First-principles data

free pair of neutral helium and krypton atoms, lowest-energy state found, separate α and β spatial orbitals
functional: scalar-relativistic r2SCAN
net number of unpaired electrons at 1 Å: 0.00
net number of unpaired electrons at 1.1 Å: 0.00
net number of unpaired electrons at 1.2 Å: 0.00
net number of unpaired electrons at 1.3 Å: 0.00
net number of unpaired electrons at 1.4 Å: 0.00
net number of unpaired electrons at 1.5 Å: 0.00